First-principles data

MgO (magnesium oxide), tin substituting for magnesium, charge state +2, free-carrier scattering neglected, defect concentration 1 × 10²⁰ cm⁻³ by HSE06 (partly with r2SCAN force constants) + T-matrix and Boltzmann transport (remark: the same calculation in r2SCAN missed its lab check on dopants that give free carriers; the defect's scattering is probably a little low) → mean phonon-defect scattering rate (2 THz) 1.6 ns⁻¹, mean phonon-defect scattering rate (3 THz) 12 ns⁻¹, mean phonon-defect scattering rate (4 THz) 83 ns⁻¹, mean phonon-defect scattering rate (6 THz) 170 ns⁻¹, mean phonon-defect scattering rate (8 THz) 94 ns⁻¹, mean phonon-defect scattering rate (12 THz) 190 ns⁻¹